Te substituting for S (site 1 of 3) in Pb2SSe in Pm (1 in 12) was studied in mBEEF (remark: doubtful: it includes the strain energy of another functional's geometry), where its ΔE_sub equals 0.28 eV.

Within HSE06, a Zn dopant on a Ga site in BaSbGaS4 in P2_1/m (site fraction 1/4) (remark: doubtful: it includes the strain energy of another functional's geometry) is found to have a ΔE_sub of 2.05 eV.

A Lu dopant on an Y site (site 2 of 2) in hexagonal YInO3 in P6_3cm (site fraction 1/6) was studied in r2SCAN, where its ΔE_sub equals 0.25 eV.

Within LDA, Li substituting for Mo in 2H-MoTe2 in P63/mmc (1 in 8) (remark: doubtful: it includes the strain energy of another functional's geometry) is found to have a ΔE_sub of 1.93 eV.

A Hf dopant on a Ti site (6-fold site) in Ti2Ni in Fd-3m (site fraction 1/16) was studied in rev-vdW-DF2 (remark: doubtful: it includes the strain energy of another functional's geometry), where its ΔE_sub equals 0.21 eV.

Within r2SCAN, an Au dopant on a Hg site (site 2 of 2) in BeHg3Te4 in I-42m (site fraction 1/12) is found to have a ΔE_sub of 0.65 eV.

A S dopant on an O site (next to 1 Nb) in Mg3Nb2O8 in C2/m (site fraction 1/16) was studied in PBEsol, where its ΔE_sub equals 3.50 eV.

Within HSE06, a Hf dopant on a Ti site (13-fold site) in Ti6FeIn2 in P-62m (site fraction 1/18) is found to have a ΔE_sub of 0.05 eV.

A Ta dopant on a vanadium site in Ca2VN3 in Cmc2_1 (site fraction 1/6) was studied in r2SCAN, where its ΔE_sub equals -0.53 eV.

Within HSE06, a Te dopant on a S site in CdIn2S2Se2 in C2 (site fraction 1/10) is found to have a ΔE_sub of 0.48 eV.

Within LDA, a Cd dopant on a Pd site in L12 TiPd3 (site fraction 1/24) (remark: doubtful: it includes the strain energy of another functional's geometry) is found to have a ΔE_sub of 1.67 eV.

An In dopant on a Sn site (site 2 of 2) in Hf3Sn2S5Se5 in P3m1 (site fraction 1/6) was studied in PBEsol (remark: doubtful: it includes the strain energy of another functional's geometry), where its ΔE_sub equals 0.19 eV.

Within HSE06, Ga substituting for Sb (4-fold site) in Sr2Ag4BiSb3 in C222 (1 in 9) (remark: doubtful: it includes the strain energy of another functional's geometry) is found to have a ΔE_sub of 0.42 eV.

Sr substituting for La in rhombohedral LaGaO3 in R-3c (1 in 8) was studied in r2SCAN, where its ΔE_sub equals 3.88 eV.

An Au dopant on a Rh site in TiRhCo2 in P4/mmm (site fraction 1/8) was studied in PBEsol, where its ΔE_sub equals 0.45 eV.

Within r2SCAN, an Al dopant on a Mg site (12-fold site) in Mg2Ge in P4/nmm (site fraction 1/16) is found to have a ΔE_sub of 0.28 eV.